When orthorhombic BaIn$_2$ (space group Imma) (-0.75% biaxial strain parallel to (001)) is calculated with hybrid DFT (HSE06), the density of states within about 0.2 eV of the Fermi energy is 0.158 states/eV per atom, the elastic strain energy is 0.727 meV/atom and the ⟨σ$_∥$⟩ (tension positive) is -0.501 GPa. We ran hybrid DFT (HSE06) on orthorhombic Mn$_2$CoSn$_3$ (space group Cmmm) and found that its density of states within about 0.2 eV of the Fermi energy is 0.362 states/eV per atom, its degree of spin polarisation around E$_F$ is -4.94 % and its maximum local spin moment is 4.142 μ_B. When InAl3P2Bi2 (space group Cmm2) is calculated with DFT (LDA), the density of states within about 0.2 eV of the Fermi energy is 0.053 states/eV per atom. When orthorhombic LaYCu$_2$Al$_6$ (space group Amm2) (keeping the LaYCu$_2$In$_6$ lattice) is calculated with DFT (r2SCAN), the density of states within about 0.2 eV of the Fermi energy is 0.280 states/eV per atom.